First-principles data

Task: estimate the r²SCAN ΔSCF on r²SCAN+rVV10 geometries result for a C atom (in C2H6N; bonded to 3 H and N; C-N 1.44 Å; one of 3 alike) of the adsorbed product of the step Hf(NMe2)3* → Hf(NMe2)2* + NMe2* (earlier: Hf(NMe2)4 dissociates at its bond to NMe2) on ZrO2(-111) (monoclinic, clean surface) (coverage 0.75 × 10¹⁴ cm⁻²) (remark: its lab check passed, but had no case like this; the product may have lower forms).
Answer: C 1s binding energy (referenced to the vacuum level of the adsorbate-free surface, calibrated to one measured line) 290.20 eV

Task: estimate the PBEsol ΔSCF on r²SCAN+rVV10 geometries result for a C atom (bonded to O and Co, and to 2 Ru of the surface) of intact adsorbed Co(CO)3(NO) on bare Ru(0001) (coverage 0.99 per nm²) (remark: its lab check passed, but had no case like this; partly dissociated, with a bond stretched by over 18%).
Answer: binding energy of the C 1s photoemission line (zero at the Fermi level, calibrated using one measured line) 285.58 eV

Q: What does HSE06 ΔSCF on r²SCAN+rVV10 geometries give for a C atom (bonded to 3 H and C) of intact adsorbed EtOH on hydroxyl-covered m-HfO2(-111) with terminal OH at 2.3/nm², bridging OH at 2.3/nm² and H2O at 2.3/nm² (coverage 0.76 × 10¹⁴ cm⁻²) (remark: its lab check passed, but had no case like this)?
A: The C 1s binding energy (referenced to the vacuum level of the adsorbate-free surface, calibrated to one measured line) is 290.68 eV.

Q: What does PBEsol ΔSCF on r²SCAN+rVV10 geometries give for a C atom (bonded to 2 H and 2 C; one of 2 alike) of intact adsorbed Ru(EtCp)2 on bare Si0.5Ge0.5(100) in the p(2×2) buckled-dimer reconstruction (coverage 0.82 × 10¹⁴ cm⁻²) (remark: its lab check passed, but had no case like this; one random arrangement of the alloy; partly dissociated, with a bond stretched by over 18%)?
A: The C 1s binding energy (referenced to the vacuum level of the adsorbate-free surface, calibrated to one measured line) is 289.99 eV.